First-principles data

compound & theory & remark & result \\
\hline
ZnGeAs$_2$(110)/GaP(110) interface & r2SCAN+rVV10 with dielectric-dependent hybrid r2SCAN band edges & not checked against measurements & valence offset (film less substrate) 0.63 eV; conduction offset (film less substrate) -0.70 eV \\
PbZr0.25Ti0.75O3/Ba0.5Ca0.5Hf0.75Ti0.25O3 on PbZr0.25Ti0.75O3(001) & a dielectric-dependent hybrid + SOC & - & hole barrier from the first layer into the second 1.349 eV; calculated first layer's gap 2.483 eV; calculated second layer's gap 4.691 eV \\